{"compound": "Co1 Ga1 Hf4", "space_group": "F-43m, #216", "method": "r²SCAN", "modulus of rigidity (G) [GPa]": 54, "E [GPa]": 142}
{"compound": "C3 Cr2 Hf2", "space_group": "C2/m, #12", "method": "r²SCAN", "modulus of rigidity (G) [GPa]": 146, "E [GPa]": 349}
{"compound": "Ag1 Cl6 Cr1 Rb2", "space_group": "P-3m1, #164", "method": "r²SCAN", "modulus of rigidity (G) [GPa]": 5, "E [GPa]": 14}
{"compound": "infinite-layer NdNiO2", "method": "r²SCAN", "modulus of rigidity (G) [GPa]": 82, "E [GPa]": 211}
{"compound": "Ba3 Ca1 Pd1", "space_group": "Cm, #8", "method": "LDA", "modulus of rigidity (G) [GPa]": 9, "E [GPa]": 22}
{"compound": "wurtzite-derived zinc antimony nitride", "method": "r²SCAN", "modulus of rigidity (G) [GPa]": 70, "E [GPa]": 181}
{"compound": "GaSiO3", "space_group": "P-31m", "method": "PBEsol", "modulus of rigidity (G) [GPa]": 74, "E [GPa]": 190}
{"compound": "Cs1 Te5 Tl1", "space_group": "Cmcm, #63", "method": "r2SCAN+rVV10", "modulus of rigidity (G) [GPa]": 8, "E [GPa]": 21}
{"compound": "Ge1 Ti3", "space_group": "I-4, #82", "method": "r²SCAN", "modulus of rigidity (G) [GPa]": 64, "E [GPa]": 165}
{"compound": "Ti2VO5", "space_group": "Cmcm", "method": "r²SCAN", "modulus of rigidity (G) [GPa]": 72, "E [GPa]": 193}
{"compound": "Cd1 S1 Se4 Zn4", "space_group": "R3m, #160", "method": "r2SCAN+rVV10", "modulus of rigidity (G) [GPa]": 26, "E [GPa]": 69}
{"compound": "K2CuP", "space_group": "Cmcm", "method": "r2SCAN+rVV10", "modulus of rigidity (G) [GPa]": 13, "E [GPa]": 34}
{"compound": "C2 Co1 Ta4", "space_group": "Cmcm, #63", "method": "r²SCAN", "modulus of rigidity (G) [GPa]": 137, "E [GPa]": 352}
{"compound": "N1 O3 Ti4", "space_group": "Pm-3m, #221", "method": "r²SCAN", "modulus of rigidity (G) [GPa]": 110, "E [GPa]": 285}
{"compound": "Hg1 Li2 Si1 Te4", "space_group": "I-42m, #121", "method": "r2SCAN+rVV10", "modulus of rigidity (G) [GPa]": 12, "E [GPa]": 32}
{"compound": "double perovskite Sr2NdTaO6", "method": "r²SCAN", "modulus of rigidity (G) [GPa]": 69, "E [GPa]": 178}